Computed values

compound; space group; system; method; quadrupole coupling eQVzz/h of ²⁷Al [MHz]; field-gradient asymmetry η; net spin on the atom (in its Voronoi cell) [electrons]; net s spin on the atom (in its PAW sphere) [electrons]; net p spin on the atom (in its PAW sphere) [electrons]; net d spin on the atom (in its PAW sphere) [electrons]
wurtzite AlN; P63mc; C on Al's site, charge 0, spin 1/2, about Cs symmetry, nucleus: Al with 4 N at 1.87 to 1.94 Å, 2.62 Å from the atom with the most spin, mean of 2 alike; DFT-HSE06; 3.93; 0.55; 0.028; 0.004; 0.004; 0.006
alpha-aluminium oxide; -; carbon-vacancy pair (C(O)–V(O)), charge +1, spin 1/2, about C1 symmetry, nucleus: Al with 4 O at 1.77 to 2.03 Å and 1 C at 1.87 Å, 1.87 Å from the atom with the most spin; DFT-HSE06; -16.8; 0.46; 0.005; -0.003; -0.001; 0.005